We ran r2SCAN meta-GGA on tetragonal AgGaS<sub>2</sub> ((100) plane strained biaxially by +1.2%) and found that its hole mass (harmonic mean over directions) is 0.525 m_e, its median energy of the optical transitions is 6.056 eV, its energy relative to the unstrained cell is 1.171 meV/atom and its mean in-plane stress, positive in tension is 0.775 GPa.